DFT results

| Formula | Symmetry | Theory | Lowest ω_opt(Γ) (< 0 if imaginary) [1/cm] |
|---|---|---|---|
| In3GaSb4 | Pm | PBEsol | 27.80 |